First-principles data

Q: What does HSE06 hybrid DFT give for CdGa4As4Se in No. 160?
A: The theoretical electronic band gap is 1.2 eV.

Q: What does PET-OMat-S (machine-learned potential) give for LaNiGe in No. 194?
A: The ΔH_f is -0.7 eV atom⁻¹.

Task: estimate the LAK result for As2SSe2 in No. 166 (+1.2% uniaxial strain along [11-20]).
Answer: theoretical minimum direct band gap 0.781 eV

Q: What does r2SCAN meta-GGA give for ZrPd2NiSi4 in Pm (+2.25% biaxial strain in the (100) plane)?
A: The lattice parameter a is 5.500 Å, the b lattice parameter is 3.790 Å, the lattice parameter c is 5.934 Å, the density ρ is 6.522 g cm⁻³, the mean NN distance is 2.417 Å and the shortest bond length from Zr to its first coordination sphere is 2.694 Å.